{"formula": "SnO2", "sg": "P42/nmc, tetragonal", "xc": "HSEsol", "theoretical band gap [eV]": 2.35, "experiment": "SnO2 (P42/mnm): band gap 3.6 eV (bulk)"}